Simulation summary

With r2SCAN on HSE06 geometries, we obtain for a pair made of tungsten at the hafnium position and scandium at the hafnium position (W_Hf–Sc_Hf) in monoclinic hafnium oxide (charge +2, spin 1/2, about C1 symmetry, nucleus: Hf with 7 O at 2.03 to 2.20 Å, 2.14 Å from the atom with the most spin) (remark: the isotropic part lacks core polarization) an isotropic component of the ¹⁷⁷Hf hyperfine tensor of -18.0 MHz and a dipolar ¹⁷⁷Hf hyperfine coupling constant T (A∥ = a_iso + 2T) of -0.70 MHz.